crystal & space group & case & experiment & functional & remark & result \\
\hline
CaAg$_2$Zn$_2$ & I4/mmm, no. 139 & - & - & SG4 & - & lowest optical-branch frequency at the BZ center (negative for an imaginary mode) 90.64 1/cm \\
BaCoCu₂O₄ & P4/mmm & at the lattice parameters of SrCoCu₂O₄ & - & DFT (r2SCAN) & doubtful: the run may have ended in a false, metastable or unconverged electronic or spin state & lowest optical-branch frequency at the BZ center (negative for an imaginary mode) -271.3 1/cm \\
Al$_2$AsSb & P3m1, no. 156 & - & - & DFT (PBEsol) & - & lowest optical-branch frequency at the BZ center (negative for an imaginary mode) 52.65 1/cm \\
NiTi martensite & - & -2% uniaxial strain parallel to [100] & - & DFT (PBEsol) & - & lowest optical-branch frequency at the BZ center (negative for an imaginary mode) 155.1 1/cm \\
VHgBr₄ & #12 & - & - & r2SCAN+D3(BJ) & not the ground state & lowest optical-branch frequency at the BZ center (negative for an imaginary mode) 46.82 1/cm \\
LaPd$_2$Pt$_2$Ag & Imm2, no. 44 & - & - & DFT (r2SCAN) & - & lowest optical-branch frequency at the BZ center (negative for an imaginary mode) 61.97 1/cm \\
Ta$_2$Ru$_3$IrAl$_2$ & P4mm, no. 99 & - & - & DFT (PBEsol) & - & lowest optical-branch frequency at the BZ center (negative for an imaginary mode) 68.58 1/cm \\
Ga$_3$BN$_3$P & P3m1, no. 156 & - & - & PET-OMat-S (machine-learned potential) & - & lowest optical-branch frequency at the BZ center (negative for an imaginary mode) 96.04 1/cm \\
Mg$_3$Nb$_2$O$_8$ & R$\bar{3}$m, no. 166 & at the lattice parameters of Mg$_3$V$_2$O$_8$ & - & DFT (PBEsol) & - & lowest optical-branch frequency at the BZ center (negative for an imaginary mode) 129.6 1/cm; average high-frequency dielectric constant 3.703; static refractive index n(0) averaged over directions 1.924; refractive index difference n$_e$ − n$_o$ 0.036 \\
Zr2Ti3VO2 & Imm2 & -3.6% uniaxial strain along [010], other dimensions held & - & PET-MAD-S 1.6 (machine-learned potential) & - & lowest optical-branch frequency at the BZ center (negative for an imaginary mode) 125.6 1/cm \\
Ti$_6$Al$_2$N & Fm$\bar{3}$m, no. 225 & - & - & DFT (PBEsol) & - & lowest optical-branch frequency at the BZ center (negative for an imaginary mode) 151.2 1/cm \\
Ni$_4$InSb & C2/m, no. 12 & at the lattice parameters of Ni$_4$AgSb & - & hybrid DFT (HSE06) & - & lowest optical-branch frequency at the BZ center (negative for an imaginary mode) 45.44 1/cm \\
CaAl2S4 & I422 & - & - & PET-OMat-S (machine-learned potential) & - & lowest optical-branch frequency at the BZ center (negative for an imaginary mode) 61.32 1/cm \\
SnSi3CGe3 & Amm2 & - & - & PET-OMAD-S (machine-learned potential) & - & lowest optical-branch frequency at the BZ center (negative for an imaginary mode) 41.45 1/cm \\
L12 Pt$_3$Al & - & biaxially strained by +1.6% in the (110) plane, cell otherwise fixed & - & CHGNet 0.3.0 (machine-learned potential) & - & lowest optical-branch frequency at the BZ center (negative for an imaginary mode) 48.37 1/cm \\
As$_2$SSe$_2$ & R$\bar{3}$m, no. 166 & biaxially strained by +3% in the (0001) plane, cell otherwise fixed & - & vdW-DF-cx & - & lowest optical-branch frequency at the BZ center (negative for an imaginary mode) 34.26 1/cm \\
Ta$_3$WAs$_4$ & C2, no. 5 & - & - & PET-OMAD-S (machine-learned potential) & - & lowest optical-branch frequency at the BZ center (negative for an imaginary mode) 90.25 1/cm \\
SnSi5 & I-4m2 & at 1.5 GPa & - & DFT (r2SCAN) & - & lowest optical-branch frequency at the BZ center (negative for an imaginary mode) 90.67 1/cm; lattice thermal conductivity at 300 K, averaged over x, y and z 50.09 W/(m·K); in-plane (⊥ c) lattice thermal conductivity at 300 K 58.24 W/(m·K); average lattice thermal conductivity of the isotopically pure crystal at 300 K 54.83 W/(m·K) \\
CoAgTe4 & P2/m & at 0.5 GPa & - & SevenNet-l3i5 (machine-learned potential) & - & lowest optical-branch frequency at the BZ center (negative for an imaginary mode) 46.43 1/cm \\
CoCuTi$_2$ & Imm2, no. 44 & - & - & hybrid DFT (HSE06) & - & lowest optical-branch frequency at the BZ center (negative for an imaginary mode) 91.66 1/cm \\
Na$_3$InP$_2$ & Ibam, no. 72 & - & - & DFT (r2SCAN) & - & lowest optical-branch frequency at the BZ center (negative for an imaginary mode) -28.92 1/cm; average high-frequency dielectric constant 6.633; static refractive index n(0) averaged over directions 2.576 \\
Ta$_2$O$_5$ & C2/m, no. 12 & -1% biaxial strain parallel to (100) & unstrained Ta2O5 (phase not stated): electronic permittivity 4.84 (from refractive index squared), refractive index 2.27 (at 488 nm) & DFT (r2SCAN) & - & lowest optical-branch frequency at the BZ center (negative for an imaginary mode) 85.34 1/cm; average high-frequency dielectric constant 3.562; static refractive index n(0) averaged over directions 1.887 \\
Nb$_2$Pt & I4/mcm, no. 140 & -0.8% biaxial strain parallel to (001) & - & PET-MAD-S 1.6 (machine-learned potential) & - & lowest optical-branch frequency at the BZ center (negative for an imaginary mode) 91.94 1/cm \\
HfAuZn2 & F-43m & - & - & DFT (LDA) & - & lowest optical-branch frequency at the BZ center (negative for an imaginary mode) 119.0 1/cm \\